C₁₂H₁₃IN₂O₄ (space group P2₁) was studied in r2SCAN+rVV10, where its distance to the next valence band equals 0.00 eV.
Recoil-free γ-ray resonance absorption by tin-119 in Mg₂Ag₇Sn₂Sb (space group Cmmm) was studied in r²SCAN, where its isomer shift against CaSnO3 or SnO2 (Sn) equals 2.11 mm/s, its quadrupole splitting (Sn) equals -0.53 mm/s, its field gradient Vzz (Sn) equals 5.83 ×10²¹ V/m² and its field gradient's asymmetry (Sn) equals 0.75.
Within r²SCAN, YbNiIn₂ (space group Cmcm) is found to have a reflectance (450 nm) of 51 %, a reflectance (550 nm) of 54 %, a reflectance (633 nm) of 49 % and a reflectance (650 nm) of 49 %.
TiWCo₆ (space group Cmmm) was studied in r²SCAN, where its magnetisation equals 0.47 T and its spin polarisation at Fermi level equals -90 %.
Within r²SCAN, BaAlGe₃ (space group Fmm2) is found to have a permittivity at 633 nm (ε1) of 6.6 and a permittivity at 633 nm (ε2) of 21.
CuMoSbO₆ (space group P4₂nm) was studied in HSE06, where its calculated band gap equals 2.19 eV.
Within r²SCAN, YAgAuSi₂ (space group I4̄m2) is found to have a bulk modulus of 118 GPa.
Within r2SCAN+rVV10, BiPd₂Te₂ (space group P6₃/mmc) is found to have a mean Bader basin volume (Bi) of 23.1 Å³, a mean Bader basin volume (Pd) of 19.0 Å³ and a mean Bader basin volume (Te) of 29.0 Å³.
Ba₂Pb(OH)₆ (space group R3̄) was studied in r2SCAN+rVV10, where its energy of formation equals -1.69 eV/atom.
CoCrSe₃ (space group Cmc2₁) was studied in r²SCAN, where its plasma frequency equals 2.09 eV, its rms Fermi velocity equals 2.84 ×10⁵ m/s, its resistivity times mean free path equals 34.4 ×10⁻¹⁶ Ω m², its lowest plasma frequency equals 1.57 eV, its highest plasma frequency equals 2.48 eV and its resistivity times mean free path along best axis equals 24.4 ×10⁻¹⁶ Ω m².
Within r2SCAN+U, Cs₂NaCoO₄ (space group P2₁/m) is found to have an electron mass (along b) of 7.8 m_e, an electron mass (at 7° from [101]) of 10 m_e and an electron mass (at 10° from [10−1]) of 16 m_e.
BaCa₂ZnS₄ (space group Cmcm) was studied in r²SCAN, where its bulk over shear modulus equals 1.76, its longitudinal sound speed equals 5.23 km/s, its transverse sound speed equals 2.97 km/s, its mean sound speed equals 3.30 km/s, its Debye temperature equals 340 K and its minimum lattice thermal conductivity equals 0.74 W/(m K).